First-principles data

## SiH2Cl2 adsorbed on hydroxylated bixbyite In2O3(111) with 3.4 × 10¹⁴ bridging OH per cm², coverage 0.56 per nm², intact
r2SCAN+rVV10 results
remark: a bond of the surface opens
shortest bond from adsorbate Cl to surface In: 2.55 Å
shortest bond from adsorbate Si to surface O: 1.64 Å
shortest hydrogen bond (O-H···Cl, from the surface's H to the acceptor): 2.05 Å
largest change in Si-Cl bond length on adsorption: 0.367 Å
largest change in Si-H bond length on adsorption: -0.007 Å